First-principles data

## clean AlN(11-20), reaction Zn (adatom) + Al (top layer) → Zn (top layer) + Al (adatom) (an adatom's exchange into the top layer), 1.07 nm² cell
rev-vdW-DF2//r2SCAN+rVV10 results
remark: not checked against measurements
barrier height: 2.69 eV
reverse activation energy from an intermediate: 0.34 eV

## bare C54-TiSi<sub>2</sub>(001) slab, reaction C3H9Si* + H2O → C3H10OSi + H* at a full inhibitor layer of (dimethylamino)trimethylsilane (bound by SiMe3(NMe2) → SiC3H9* + C2H6N*; 1.3 per nm²), 1.57 nm² surface unit cell
rev-vdW-DF2//r2SCAN+rVV10 results
remark: r2SCAN+rVV10 missed its lab check on layers' densities and losses; a higher saddle may lie on the way; the slab has a lower form
activation energy E<sub>a</sub> referenced to the adsorbed state: 0.50 eV
TS energy relative to separated reactants: -0.15 eV

## adsorbate-free amorphous Al<sub>2</sub>O<sub>3</sub>, reaction SiMe3(NMe2) → SiC4H12N* + CH3* (SiMe3(NMe2) = (dimethylamino)trimethylsilane), 1.11 nm² surface unit cell
rev-vdW-DF2//r2SCAN+rVV10 results
remark: r2SCAN+rVV10 missed its lab check on barriers; one patch of a glass that a learned potential made
activation energy E<sub>a</sub> referenced to the adsorbed state: 1.01 eV
TS energy relative to separated reactants: -0.76 eV

## (2×1)-reconstructed Si(100) surface with each dimer atom capped by a single H, etch step (*Si)2(*SiH)SiH + H(g) → (*Si)(*SiH)SiH2 + *Si (H• breaking the Si-Si back bond; doped with As; As in place of a subsurface Si, two bonds from the site), 1.18 nm² supercell
r2SCAN+rVV10 results
remark: this method missed its lab check on barriers; for very heavy doping, and the dopant's effect is uncertain by about 0.1 eV; no saddle was found; semilocal DFT tends to lower or remove radicals' barriers
activation energy relative to the start of the reaction path: 0.00 eV